DFT results

Pd3Ni, (0001) film, about 9 Å thick, with Zn for the outermost Pd; SOGGA; workfunction: 4.6 eV
Zn3GeSb4 (I-42m, #121); GGA-PBEsol; density of electronic states g(E) within roughly 0.4 eV on either side of the Fermi level: 0.459 states/eV per atom
Mg3TiRh4 (R-3m, #166), (10-10) surface plane, 3.8 Å thick film; HSE (remark: doubtful: it includes the strain energy of another functional's geometry); surface energy: 2.0 J m⁻²
Zn7S6Te (R3m, #160), neutral missing Zn atom (site 6 of 7), 42-site supercell, all Δμ = 0 relative to the elemental phases; SevenNet-l3i5 (machine-learned potential); formation enthalpy: 2.0 eV
Sr2Ag3GaAl4 (P-4m2, #115); PET-MAD-S 1.6 (machine-learned potential); incompressibility: 59 GPa
TiAuAl, (11-20)-oriented film, slab thickness of about 11 Å; v2-sregTM; workfunction: 4.6 eV
ScSnTe (P4/nmm, #129), (100) surface plane, 10.1 Å thick film; r2SCAN+SOC; surface energy: 0.8 J m⁻²
RbYTlInI6 (R3); r²SCAN; hole effective mass (harmonic mean over directions): 1.210 mₑ; VRH shear modulus G: 2.43 GPa; VRH-averaged elastic modulus E: 6.82 GPa; c11: 16.14 GPa; c12: 13.26 GPa; c13: 9.75 GPa
Mn2AlSi (I4/mmm, #139), (100) surface plane, 7.5 Å thick film; r2SCAN+rVV10; density of electronic states g(E) within roughly 0.2 eV on either side of the Fermi level: 0.333 states/eV per atom; spin polarization P close to the Fermi level: -32.76 %; max. atomic spin moment m_s: 3.558 μB
K5AuCl4 (C2/m), (010) surface, 8.9 Å film; DFT-LDA (remark: doubtful: it includes the strain energy of another functional's geometry); surface energy: 0.4 J m⁻²
ordered Hf0.25Ti0.75Ge0.5Si1.5 (C2, #5), neutral missing Ge atom (10-fold site), cell size N_atoms = 36; r²SCAN; density of electronic states g(E) within roughly 0.4 eV on either side of the Fermi level: 0.406 states/eV per atom
CuI (cuprous iodide) (P-3m1, #164), 2D sheet, 1-layer; v2-sregTM; CBM depth below vacuum: 2.6 eV [expt.: CuI (F-43m): electron affinity 3 eV]
wurtzite-stannite Cu2HgGeS4; r2SCANh+SOC; computed maximum bandgap in the neighbourhood of the Fermi energy: 1.066 eV; computed occupied-unoccupied gap: 1.066 eV [expt.: band gap 1.6 eV (high-temperature orthorhombic)]
Nb3Ge2 (P4/mbm), (100) surface, 6.8 Å film; HSE03; workfunction: 4.2 eV
Ag2Al2SSe3 (C2); BEEF-vdW (remark: doubtful); hole effective mass (harmonic mean over directions): 0.523 mₑ
Co2Fe3Ni3 (P4mm, #99); GGA-PBEsol; computed energy band gap: 0.0 eV